Computed values

The reaction SnCl4(g) + H* → SnCl3* + HCl(g) (exchange with a surface group; the two bonds swap partners) at a surface Si atom on hydrogen-terminated Si(111) surface (cell area 1.15 nm²) was studied in RPBE//r²SCAN+rVV10 (remark: not checked against measurements), where its adsorption energy prior to reaction (negative values indicate binding) equals 0.20 eV.